Calculated properties

Task: estimate the HSE06 result for a vanadium-for-Al substitution in kyanite (Al2SiO5) (2i position, fractional coordinates 0.45, 0.7, 0.7).
Answer: emission width at 300 K (hole capture at charge -1) 0.79 eV